Computed values

| formula | symmetry | case | method | result | observed |
|---|---|---|---|---|---|
| Fe3PdPt3Ni5 | Pmmm | Cu substituting for Ni (site 1 of 3), 10% Cu | DFT (PBE) | density of states N(E) averaged over approximately E_F ± 0.4 eV 0.882 states/eV per atom; spin polarization near the Fermi level -49.49 %; total spin magnetic moment of the cell 26.98 μ_B; maximum atom-resolved spin moment 3.075 μ_B | - |
| (001) FeSi-type CoSi surface | - | d_slab = 4.4 Å | PET-OMat-S (machine-learned potential) | specific surface energy 1.9 J m-2 | - |
| D022 TiAl₃ | - | - | PET-OMat-S (machine-learned potential) | ΔE_f -0.4 eV per atom | formation enthalpy -142.26 kJ/mol (298 K) |
| In₂Al₃As₄Sb | No. 160 | - | PET-MAD-S 1.6 (machine-learned potential) | atomic volume 26 A^3/atom | - |
| (100) Na₄ZrCO₆ surface | No. 5 | d_slab = 4.7 Å | DFT (PBE) | mean nearest-neighbour distance 1.831 Å; film thickness (nucleus to nucleus) 3.109 Å; shortest interatomic distance d_min 1.289 Å | - |
| MnPSe₃ | No. 12 | ultrathin sheet, 2-layer slab | DFT-LDA | E_vac − E_F 4.8 eV | - |
| ZnSiN2 | R3m | (11-20) surface, 7.6 Å film | HSE06@PBE | electron affinity (EA) 3.9 eV | - |
| (112̄0) InAlPAs surface | No. 160 | d_slab = 12.2 Å | r²SCAN+rVV10 | electron affinity (EA) 4.1 eV | - |